Computed values

At the DFT (PBEsol) level, wurtzite AlN with Zn on 8.33% of the cation sites and Ge on 8.33% of the cation sites (stress-free, one quasi-random Al40Zn4Ge4N48 cell, single domain) (remark: the same calculation in r2SCAN+rVV10 missed its lab check) shows a piezoelectric coefficient d$_{33}$ of 5.5 pm/V, a piezoelectric coefficient d$_{31}$ of -2.4 pm/V, a piezoelectric coefficient d$_{15}$ of -3.4 pm/V and a piezoelectric strain coefficient d33,f of a laterally clamped film, along c of 4.13 pm/V.

At the r²SCAN+rVV10 level, wurtzite AlN co-doped with Mg (25% of cation sites) and Ti (25% of cation sites) (stress-free, one quasi-random Al24Mg12Ti12N48 cell, single domain) (remark: this method missed its lab check) shows a piezoelectric coefficient d$_{33}$ of 17.4 pm/V, a piezoelectric coefficient d$_{31}$ of -6.2 pm/V, a piezoelectric coefficient d$_{15}$ of -2.0 pm/V and a piezoelectric strain coefficient d33,f of a laterally clamped film, along c of 9.96 pm/V.